Within WC, the zirconium silver silicide Zr2AgSi (space group P4/mmm, #123) is found to have a calculated band gap of 0.00 eV.
Within AM05+SOC, SiSn (space group Pmma) (+3.6% biaxial strain in the (001) plane) is found to have a calculated band gap of 0.00 eV.